First-principles data

We ran r2SCAN+rVV10 shifted to the HSE06 gap on monoclinic K3PaU2As6 (C2/m) and found that its long-wavelength limit of the optical refractive index n_∞ is 3.19, its ε_inf is 10.2, its real part of the complex refractive index at 589 nm is 3.67, its Δn(λ → ∞) is 0.854, its refractive-index anisotropy at 589 nm is 1.124 and its energy at which direct absorption first reaches 1 per micrometre is 1.50 eV.
We ran r2SCAN+rVV10 shifted to the HSE06 gap on monoclinic Cs2Pb2Te2Se (C2/m) and found that its long-wavelength limit of the optical refractive index n_∞ is 2.74, its ε_inf is 7.53, its real part of the complex refractive index at 589 nm is 3.38, its Δn(λ → ∞) is 0.393, its refractive-index anisotropy at 589 nm is 1.376 and its energy at which direct absorption first reaches 1 per micrometre is 1.52 eV.
When trigonal NaCdGaF6 (P-31c) is calculated with r2SCAN shifted to the HSE06 gap, the long-wavelength limit of the optical refractive index n_∞ is 1.46, the ε_inf is 2.12, the real part of the complex refractive index at 589 nm is 1.46, the Δn(λ → ∞) is 0.012, the refractive-index anisotropy at 589 nm is 0.012 and the V-number is 82.
We ran r2SCAN shifted to the HSE06 gap on rhombohedral sodium hexafluoroindate (R-3) and found that its long-wavelength limit of the optical refractive index n_∞ is 1.37, its ε_inf is 1.88, its real part of the complex refractive index at 589 nm is 1.38, its Δn(λ → ∞) is 0.013, its refractive-index anisotropy at 589 nm is 0.013 and its V-number is 84.
When orthorhombic CsAgH2I4 (I222) is calculated with r2SCAN shifted to the HSE06 gap with spin–orbit coupling, the long-wavelength limit of the optical refractive index n_∞ is 2.00, the ε_inf is 3.98, the real part of the complex refractive index at 589 nm is 2.08, the Δn(λ → ∞) is 0.291, the refractive-index anisotropy at 589 nm is 0.347 and the V-number is 16.
We ran r2SCAN shifted to the HSE06 gap on monoclinic Ba2Y(BO3)2Cl (P2_1/m) and found that its long-wavelength limit of the optical refractive index n_∞ is 1.74, its ε_inf is 3.04, its real part of the complex refractive index at 589 nm is 1.76, its Δn(λ → ∞) is 0.065, its refractive-index anisotropy at 589 nm is 0.068 and its V-number is 55.
We ran r2SCAN shifted to the HSE06 gap on anti-K2NiF4-type Ca4P2O and found that its long-wavelength limit of the optical refractive index n_∞ is 2.52, its ε_inf is 6.34, its real part of the complex refractive index at 589 nm is 2.82, its Δn(λ → ∞) is 0.076, its refractive-index anisotropy at 589 nm is 0.196 and its energy at which direct absorption first reaches 1 per micrometre is 2.31 eV.
When Rb3Tl3PbO8 (R-3m) is calculated with r2SCAN shifted to the HSE06 gap, the long-wavelength limit of the optical refractive index n_∞ is 2.05, the ε_inf is 4.22, the real part of the complex refractive index at 589 nm is 2.17, the Δn(λ → ∞) is 0.138, the refractive-index anisotropy at 589 nm is 0.157 and the energy at which direct absorption first reaches 1 per micrometre is 2.77 eV.
When monoclinic C10H12N6O (C2/c) is calculated with r2SCAN+rVV10 shifted to the HSE06 gap, the long-wavelength limit of the optical refractive index n_∞ is 1.79, the ε_inf is 3.21, the real part of the complex refractive index at 589 nm is 1.91, the Δn(λ → ∞) is 0.458, the refractive-index anisotropy at 589 nm is 0.678 and the energy at which direct absorption first reaches 1 per micrometre is 3.12 eV.
When triclinic Sr2Bi4Ti5O18 (P1) is calculated with r2SCAN shifted to the HSE06 gap, the long-wavelength limit of the optical refractive index n_∞ is 2.28, the ε_inf is 5.21, the real part of the complex refractive index at 589 nm is 2.36, the Δn(λ → ∞) is 0.043, the refractive-index anisotropy at 589 nm is 0.050 and the V-number is 24.
We ran r2SCAN shifted to the HSE06 gap on tetragonal TmBi2O4Cl (P4/mmm) and found that its long-wavelength limit of the optical refractive index n_∞ is 2.21, its ε_inf is 4.90, its real part of the complex refractive index at 589 nm is 2.29, its Δn(λ → ∞) is 0.073, its refractive-index anisotropy at 589 nm is 0.065 and its energy at which direct absorption first reaches 1 per micrometre is 2.94 eV.
When orthorhombic Mg14CoVO16 (Pmmm) is calculated with r2SCAN+U shifted to the HSE06 gap, the long-wavelength limit of the optical refractive index n_∞ is 1.76, the ε_inf is 3.08, the real part of the complex refractive index at 589 nm is 1.82, the Δn(λ → ∞) is 0.058, the refractive-index anisotropy at 589 nm is 0.183 and the energy at which direct absorption first reaches 1 per micrometre is 2.47 eV.
We ran r2SCAN+U+rVV10 shifted to the HSE06 gap on monoclinic NiMn2O6 (C2/m) and found that its long-wavelength limit of the optical refractive index n_∞ is 2.64, its ε_inf is 6.94, its real part of the complex refractive index at 589 nm is 2.86, its Δn(λ → ∞) is 0.576, its refractive-index anisotropy at 589 nm is 0.689 and its V-number is 8.2.
We ran r2SCAN+U+rVV10 shifted to the HSE06 gap on orthorhombic NaMnBr3 (Ama2) and found that its long-wavelength limit of the optical refractive index n_∞ is 1.72, its ε_inf is 2.95, its real part of the complex refractive index at 589 nm is 1.75, its Δn(λ → ∞) is 0.035, its refractive-index anisotropy at 589 nm is 0.038 and its V-number is 31.
We ran r2SCAN+rVV10 shifted to the HSE06 gap on triclinic C13H12AgN3S2 (P-1) and found that its long-wavelength limit of the optical refractive index n_∞ is 1.86, its ε_inf is 3.47, its real part of the complex refractive index at 589 nm is 1.92, its Δn(λ → ∞) is 0.138, its refractive-index anisotropy at 589 nm is 0.152 and its V-number is 22.
We ran r2SCAN shifted to the HSE06 gap on trigonal Sr3Ga3Ge2NbO14 (P321) and found that its long-wavelength limit of the optical refractive index n_∞ is 1.83, its ε_inf is 3.33, its real part of the complex refractive index at 589 nm is 1.86, its Δn(λ → ∞) is 0.064, its refractive-index anisotropy at 589 nm is 0.070 and its V-number is 39.
We ran r2SCAN shifted to the HSE06 gap with spin–orbit coupling on trigonal BiTiNbO6 (P-31c) and found that its long-wavelength limit of the optical refractive index n_∞ is 2.42, its ε_inf is 5.88, its real part of the complex refractive index at 589 nm is 2.56, its Δn(λ → ∞) is 0.043, its refractive-index anisotropy at 589 nm is 0.035 and its energy at which direct absorption first reaches 1 per micrometre is 2.86 eV.
When triclinic PbFe2(SeO3)4 (P1) is calculated with r2SCAN+U shifted to the HSE06 gap, the long-wavelength limit of the optical refractive index n_∞ is 2.03, the ε_inf is 4.10, the real part of the complex refractive index at 589 nm is 2.10, the Δn(λ → ∞) is 0.124, the refractive-index anisotropy at 589 nm is 0.137 and the V-number is 18.
When trigonal scandium sesquitelluride (P-31c) is calculated with r2SCAN shifted to the HSE06 gap with spin–orbit coupling, the long-wavelength limit of the optical refractive index n_∞ is 3.39, the ε_inf is 11.5, the real part of the complex refractive index at 589 nm is 3.81, the Δn(λ → ∞) is 0.049, the refractive-index anisotropy at 589 nm is 0.877 and the energy at which direct absorption first reaches 1 per micrometre is 0.79 eV.
When tetragonal LaBiO2Te (I4mm) is calculated with r2SCAN shifted to the HSE06 gap with spin–orbit coupling, the long-wavelength limit of the optical refractive index n_∞ is 3.15, the ε_inf is 9.90, the real part of the complex refractive index at 589 nm is 3.42, the Δn(λ → ∞) is 0.358, the refractive-index anisotropy at 589 nm is 0.073 and the energy at which direct absorption first reaches 1 per micrometre is 1.23 eV.
We ran r2SCAN shifted to the HSE06 gap on Rb2Pd3PtO6 (R-3m) and found that its long-wavelength limit of the optical refractive index n_∞ is 2.14, its ε_inf is 4.58, its real part of the complex refractive index at 589 nm is 2.25, its Δn(λ → ∞) is 0.353, its refractive-index anisotropy at 589 nm is 0.437 and its V-number is 12.
When Hg2ReO5 (P-1) is calculated with r2SCAN+rVV10 shifted to the HSE06 gap, the long-wavelength limit of the optical refractive index n_∞ is 2.15, the ε_inf is 4.62, the real part of the complex refractive index at 589 nm is 2.25, the Δn(λ → ∞) is 0.186, the refractive-index anisotropy at 589 nm is 0.260 and the energy at which direct absorption first reaches 1 per micrometre is 2.85 eV.
When monoclinic CsAgVBr6 (C2) is calculated with r2SCAN+U+rVV10 shifted to the HSE06 gap, the long-wavelength limit of the optical refractive index n_∞ is 2.09, the ε_inf is 4.35, the real part of the complex refractive index at 589 nm is 2.51, the Δn(λ → ∞) is 0.404, the refractive-index anisotropy at 589 nm is 1.729 and the energy at which direct absorption first reaches 1 per micrometre is 1.27 eV.
When monoclinic Sr2P6O17 (P2_1) is calculated with r2SCAN shifted to the HSE06 gap, the long-wavelength limit of the optical refractive index n_∞ is 1.59, the ε_inf is 2.52, the real part of the complex refractive index at 589 nm is 1.60, the Δn(λ → ∞) is 0.014, the refractive-index anisotropy at 589 nm is 0.014 and the V-number is 83.
When rhombohedral Cs3Y3PuO8 (R-3m) is calculated with r2SCAN shifted to the HSE06 gap, the long-wavelength limit of the optical refractive index n_∞ is 1.81, the ε_inf is 3.29, the real part of the complex refractive index at 589 nm is 1.84, the Δn(λ → ∞) is 0.091, the refractive-index anisotropy at 589 nm is 0.101 and the V-number is 40.
When Mn2IBrCl2 (R3m) is calculated with r2SCAN+U+rVV10 shifted to the HSE06 gap, the long-wavelength limit of the optical refractive index n_∞ is 1.96, the ε_inf is 3.86, the real part of the complex refractive index at 589 nm is 2.02, the Δn(λ → ∞) is 0.062, the refractive-index anisotropy at 589 nm is 0.072 and the V-number is 27.
When monoclinic Rb2Hg3Br8 (C2/m) is calculated with r2SCAN+rVV10 shifted to the HSE06 gap, the long-wavelength limit of the optical refractive index n_∞ is 1.87, the ε_inf is 3.49, the real part of the complex refractive index at 589 nm is 1.93, the Δn(λ → ∞) is 0.216, the refractive-index anisotropy at 589 nm is 0.243 and the V-number is 18.
We ran r2SCAN shifted to the HSE06 gap on monoclinic Ru2O2F3 (C2/c) and found that its long-wavelength limit of the optical refractive index n_∞ is 3.80, its ε_inf is 14.4, its real part of the complex refractive index at 589 nm is 2.88, its Δn(λ → ∞) is 1.099, its refractive-index anisotropy at 589 nm is 0.314 and its energy at which direct absorption first reaches 1 per micrometre is 1.18 eV.
When BaGaAs (Cm) is calculated with r2SCAN+rVV10 shifted to the HSE06 gap, the long-wavelength limit of the optical refractive index n_∞ is 3.91, the ε_inf is 15.3, the real part of the complex refractive index at 589 nm is 4.27, the Δn(λ → ∞) is 1.317, the refractive-index anisotropy at 589 nm is 1.511 and the energy at which direct absorption first reaches 1 per micrometre is 1.16 eV.
When rhombohedral Mg3CrTa3N8 (R-3m) is calculated with r2SCAN shifted to the HSE06 gap, the long-wavelength limit of the optical refractive index n_∞ is 2.97, the ε_inf is 8.82, the real part of the complex refractive index at 589 nm is 3.27, the Δn(λ → ∞) is 0.589, the refractive-index anisotropy at 589 nm is 0.743 and the energy at which direct absorption first reaches 1 per micrometre is 1.51 eV.
We ran r2SCAN+rVV10 shifted to the HSE06 gap on triclinic C22H18N4O4 (P-1) and found that its long-wavelength limit of the optical refractive index n_∞ is 1.93, its ε_inf is 3.73, its real part of the complex refractive index at 589 nm is 2.04, its Δn(λ → ∞) is 0.539, its refractive-index anisotropy at 589 nm is 0.614 and its energy at which direct absorption first reaches 1 per micrometre is 2.78 eV.
We ran r2SCAN+rVV10 shifted to the HSE06 gap on monoclinic gallium monoselenide (C2/m) and found that its long-wavelength limit of the optical refractive index n_∞ is 2.69, its ε_inf is 7.22, its real part of the complex refractive index at 589 nm is 2.94, its Δn(λ → ∞) is 0.069, its refractive-index anisotropy at 589 nm is 0.125 and its energy at which direct absorption first reaches 1 per micrometre is 2.33 eV. Experimentally, GaSe (phase not stated) has a refractive index of 2.94 (at 589 nm), an electronic permittivity of 7.443 (high frequency) and a size of the birefringence of 0.373 (single crystal, negative uniaxial).